Task: estimate the the Boltzmann equation for a metal (on r2SCAN's electron-phonon coupling, with PBEsol's spin-orbit correction) result for La2IrCu3 [No. 166] (spin-orbit: if heavy).
Answer: phonon-limited resistivity at 300 K in r2SCAN, with any correction for spin-orbit coupling 114.00 μΩ cm, phonon-limited resistivity at 300 K along the best direction in r2SCAN, with any correction for spin-orbit coupling 99.30 μΩ cm, ratio of the highest to the lowest resistivity by direction in r2SCAN, with any correction for spin-orbit coupling 1.63, mean free path of electrons at 300 K in r2SCAN, with any correction for spin-orbit coupling 1.4 nm, Drude lifetime of the electrons at 300 K 2.89 fs and resistivity at 300 K of a square wire 8 nm wide in r2SCAN, with any correction for spin-orbit coupling 111.6 μΩ cm

Q: What does phonons alone in r2SCAN, at 300 K give for LaAg10Zn2 [No. 12] (spin-orbit: if heavy)?
A: The phonon-limited resistivity at 300 K in r2SCAN, with any correction for spin-orbit coupling is 20.07 μΩ cm and the mean free path of electrons at 300 K in r2SCAN, with any correction for spin-orbit coupling is 8.1 nm.

Task: estimate the the Boltzmann equation for a metal (on r2SCAN's electron-phonon coupling, with PBEsol's spin-orbit correction) result for Zr4AsTe5 [C2/m] (spin-orbit: if heavy).
Answer: phonon-limited resistivity at 300 K in r2SCAN, with any correction for spin-orbit coupling 175.36 μΩ cm, phonon-limited resistivity at 300 K along the best direction 99.30 μΩ cm, ratio of the highest to the lowest resistivity by direction 5.68, mean free path of electrons at 300 K in r2SCAN, with any correction for spin-orbit coupling 2.8 nm, Drude lifetime of the electrons at 300 K in r2SCAN, with any correction for spin-orbit coupling 7.5 fs and resistivity at 300 K of a square wire 8 nm wide in r2SCAN, with any correction for spin-orbit coupling 124.7 μΩ cm

Q: What does phonons alone in r2SCAN, at 300 K give for Ti4Ga5Al [P4/m] (spin-orbit: if heavy)?
A: The phonon-limited resistivity at 300 K in r2SCAN, with any correction for spin-orbit coupling is 26.62 μΩ cm and the mean free path of electrons at 300 K in r2SCAN, with any correction for spin-orbit coupling is 6.0 nm.

Q: What does phonons alone in r2SCAN, at 300 K give for ZrNb2C2 [No. 166] (spin-orbit: if heavy)?
A: The phonon-limited resistivity at 300 K in r2SCAN, with any correction for spin-orbit coupling is 18.34 μΩ cm and the mean free path of electrons at 300 K in r2SCAN, with any correction for spin-orbit coupling is 13.0 nm.

Task: estimate the the Boltzmann equation for a metal (on r2SCAN's electron-phonon coupling, with PBEsol's spin-orbit correction) result for Sc3TaRu4 [No. 229] (spin-orbit: if heavy).
Answer: phonon-limited resistivity at 300 K in r2SCAN, with any correction for spin-orbit coupling 4.22 μΩ cm, phonon-limited resistivity at 300 K along the best direction in r2SCAN, with any correction for spin-orbit coupling 4.22 μΩ cm, ratio of the highest to the lowest resistivity by direction in r2SCAN, with any correction for spin-orbit coupling 1.00, mean free path of electrons at 300 K in r2SCAN, with any correction for spin-orbit coupling 27.0 nm, Drude lifetime of the electrons at 300 K 31.2 fs and resistivity at 300 K of a square wire 8 nm wide in r2SCAN, with any correction for spin-orbit coupling 15.6 μΩ cm

Q: What does phonons alone in r2SCAN, at 300 K give for DyNi3Be2 [No. 191] (spin-orbit: if heavy)?
A: The phonon-limited resistivity at 300 K in r2SCAN, with any correction for spin-orbit coupling is 12.12 μΩ cm and the mean free path of electrons at 300 K in r2SCAN, with any correction for spin-orbit coupling is 9.9 nm.

Task: estimate the the Boltzmann equation for a metal (on r2SCAN's electron-phonon coupling, with PBEsol's spin-orbit correction) result for Hf3ZrBN3 [No. 160] (spin-orbit: if heavy).
Answer: phonon-limited resistivity at 300 K in r2SCAN, with any correction for spin-orbit coupling 31.63 μΩ cm, phonon-limited resistivity at 300 K along the best direction 29.43 μΩ cm, ratio of the highest to the lowest resistivity by direction 1.26, mean free path of electrons at 300 K in r2SCAN, with any correction for spin-orbit coupling 5.8 nm, Drude lifetime of the electrons at 300 K in r2SCAN, with any correction for spin-orbit coupling 6.4 fs and resistivity at 300 K of a square wire 8 nm wide in r2SCAN, with any correction for spin-orbit coupling 46.6 μΩ cm

Task: estimate the the Boltzmann equation for a metal (on r2SCAN's electron-phonon coupling, with PBEsol's spin-orbit correction) result for TaV2C [No. 12] (spin-orbit: if heavy).
Answer: phonon-limited resistivity at 300 K in r2SCAN, with any correction for spin-orbit coupling 16.01 μΩ cm, phonon-limited resistivity at 300 K along the best direction in r2SCAN, with any correction for spin-orbit coupling 7.96 μΩ cm, ratio of the highest to the lowest resistivity by direction in r2SCAN, with any correction for spin-orbit coupling 7.90, mean free path of electrons at 300 K in r2SCAN, with any correction for spin-orbit coupling 8.2 nm, Drude lifetime of the electrons at 300 K 17.0 fs and resistivity at 300 K of a square wire 8 nm wide in r2SCAN, with any correction for spin-orbit coupling 12.9 μΩ cm

Task: estimate the phonons alone in r2SCAN, at 300 K result for Y2InSi2 [No. 127] (spin-orbit: if heavy).
Answer: phonon-limited resistivity at 300 K in r2SCAN, with any correction for spin-orbit coupling 30.98 μΩ cm and mean free path of electrons at 300 K in r2SCAN, with any correction for spin-orbit coupling 7.6 nm

Q: What does phonons alone in r2SCAN, at 300 K give for Pd2Zn [No. 62] (spin-orbit: if heavy)?
A: The phonon-limited resistivity at 300 K in r2SCAN, with any correction for spin-orbit coupling is 5.95 μΩ cm and the mean free path of electrons at 300 K in r2SCAN, with any correction for spin-orbit coupling is 31.9 nm.